At the GGA-PBEsol level, the $\mathrm{Cu_{Co}}$ defect in V$_2$CrCo (space group No. 123) (substitution level 1/8) shows a N(E) within ~0.4 eV of E$_F$ of 1.016 states/eV per atom, a degree of spin polarisation around E$_F$ of 13.15 %, a net magnetic moment of the simulation cell (spin only) of 4.748 μ_B and a largest atomic spin magnetic moment of 0.831 μ_B.

According to r²SCAN, AuCu2 (space group I4/mmm) has an a-axis length of 3.084 Å, a lattice constant c of 8.540 Å, a ρ$_{calc}$ of 13.25 g/cc, an average nearest-neighbor distance ⟨d$_{NN}$⟩ of 2.555 Å and a shortest interatomic distance of 2.503 Å.

According to MACE-MPA-0+D3(BJ) (machine-learned potential), SrTcO$_3$ (space group No. 12) has a volume per atom of 15.4 Å3/atom.

At the HSE level, In$_2$GaP$_3$ (space group No. 4) shows a calculated largest eigenvalue gap in the neighborhood of the Fermi level of 1.674 eV and a calculated electronic gap between occupied and empty levels of 1.674 eV.

At the HSE03 level, PdTe$_2$ (space group No. 164) shows a N(E) within ~0.4 eV of E$_F$ of 0.378 states/eV per atom.

According to RS-DDH, S substituting for O (site 5 of 5) in Y2Si2O7 (space group P21/m) (1 in 28) has a calculated largest eigenvalue gap in the neighborhood of the Fermi level of 7.647 eV and a calculated electronic gap between occupied and empty levels of 7.647 eV.

At the PBEsol+DMFT level, Na substituting for Ca in CaRuO4 (space group I41/amd) (1 in 6) shows a maximum dynamically screened moment of a d shell in the paramagnetic state of 1.177 μ_B and a largest instantaneous d-electron local moment of 1.914 μ_B.

According to SevenNet-0 (machine-learned potential), ordered Mg$_{0.25}$Zn$_{0.75}$O (space group No. 47) has a formation energy of -1.69 eV/atom.